Calculated properties

[GGA-PBE] WMo3N4 (tungsten molybdenum nitride) (P-6m2), (11-20) surface plane, 5.7 Å thick layer: WF = 4.4 eV